compound & symmetry & functional & remark & net moment [μB/atom] \\
\hline
MgZn3S4 & Pmc21 & r²SCAN & - & 0.00 \\
bismuth phosphate (BiPO4) & I41/a & r²SCAN & - & 0.00 \\
ScCr2Co & F-43m & r²SCAN & - & 0.05 \\
Au2VSb & C2/m & r2SCAN+rVV10 & the magnetic order is undecided & 0.00 \\
LaMn3AlN4 & C2/m & r²SCAN & - & 0.00 \\
CdSc2S4 & Imma & r²SCAN & - & 0.00 \\
Ca2(CN2)Cl2 & C2/m & r²SCAN & - & 0.00 \\
Cu3MgSi4O12 & Pmma & r2SCAN+U & - & 0.00 \\
RuIr2O7 & C2221 & r2SCAN+rVV10 & the magnetic order is undecided & 0.03 \\
CoNiSi & Pnma & r²SCAN & the magnetic order is undecided & 0.00 \\
BaFe4O7 & P63/m & r2SCAN+U & - & 0.00 \\
Fe3TaSe5 & P21/m & r2SCAN+rVV10 & - & 0.00 \\
Ti2Ge & P-62m & r²SCAN & - & 0.00 \\
MnCo2Si2 & C2/m & r²SCAN & the magnetic order is undecided & 0.70 \\
NiMnAl2O6 & R3 & r2SCAN+U & - & 0.10 \\
RbTl2Fe3O6 & P21 & r2SCAN+rVV10 & - & 0.00 \\
hafnium carbonate (Hf(CO3)2) & Pa-3 & r²SCAN & - & 0.00 \\
BeIn2Si5S12 & P1 & r²SCAN & - & 0.00 \\
Ti2FeZn3 & P63/mmc & r²SCAN & - & 0.06 \\
AlTi3N5 & Pm & r²SCAN & - & 0.00 \\
LaYHfSe5 & P212121 & r2SCAN+rVV10 & - & 0.00 \\
MnCu4C2S2 & P-1 & r2SCAN+rVV10 & the magnetic order is undecided & 0.00 \\
Fe4SnSe3S2 & C2/c & r2SCAN+rVV10 & - & 0.00 \\
Ni4Pd4Cu & I4/mmm & r²SCAN & the magnetic order is undecided & 0.00 \\